Computed values

Mg3Sn2Sr (C2/m), 119Sn Mössbauer effect | r²SCAN | site-averaged isomer shift δIS (CaSnO3 or SnO2 reference) 1.94 mm/s
CuLa2Rh3Sn4 (P-4m2), 119Sn Mössbauer effect | r²SCAN | site-averaged isomer shift δIS (CaSnO3 or SnO2 reference) 1.68 mm/s
MnS6Sn3 (P21/m), 119Sn Mössbauer effect | r²SCAN | site-averaged isomer shift δIS (CaSnO3 or SnO2 reference) 2.08 mm/s
Mn6SmSn6 (P6/mmm), 119Sn Mössbauer effect | r²SCAN | site-averaged isomer shift δIS (CaSnO3 or SnO2 reference) 1.95 mm/s
F9NiSn3 (Cc), 119Sn Mössbauer effect | r²SCAN | site-averaged isomer shift δIS (CaSnO3 or SnO2 reference) 3.09 mm/s
PbS6Sn3 (P21/m), 119Sn Mössbauer effect | r2SCAN+rVV10 | site-averaged isomer shift δIS (CaSnO3 or SnO2 reference) 1.95 mm/s
In3Sn2Bi (P21/m), 119Sn Mössbauer spectrum | r²SCAN | site-averaged isomer shift δIS (CaSnO3 or SnO2 reference) 2.56 mm/s
Ni3Sn2Sr (C2/m), 119Sn Mössbauer effect | r²SCAN | site-averaged isomer shift δIS (CaSnO3 or SnO2 reference) 1.73 mm/s
Ag5Mg2Sn2 (Amm2), 119Sn Mössbauer effect | r²SCAN | site-averaged isomer shift δIS (CaSnO3 or SnO2 reference) 2.21 mm/s
Pd12Sn3W (P4/mmm), 119Sn Mössbauer effect | r²SCAN | site-averaged isomer shift δIS (CaSnO3 or SnO2 reference) 1.66 mm/s
Sb4Sn3Sr (Pnma), 119Sn Mössbauer effect | r2SCAN+rVV10 | site-averaged isomer shift δIS (CaSnO3 or SnO2 reference) 2.56 mm/s
Eu4LuSn3S12 (Pmc21), 119Sn Mössbauer spectrum | r²SCAN | site-averaged isomer shift δIS (CaSnO3 or SnO2 reference) 1.23 mm/s